According to r²SCAN+rVV10, the reaction OH* + AcOH → OAc* + H2O (surface group's replacement) on α-cristobalite SiO$_2$(101) slab with 4.9 single Si–OH groups per square nanometer of surface (in-plane supercell area of 1.63 nm²) (remark: so low a frequency is only rough) has a lower limit of the transition-state imaginary vibrational frequency of 98 cm-1. According to r²SCAN+rVV10, the etch step (*Si)3Si• + IF5(g) → (*Si)3SiF + IF4(g) (the dangling bond taking F from IF5) on (111) surface of silicon with every outermost atom terminated by a single hydrogen atom (simulation cell of 1.15 nm²) (remark: so low a frequency is only rough) has a lower limit of the transition-state imaginary vibrational frequency of 137 cm-1.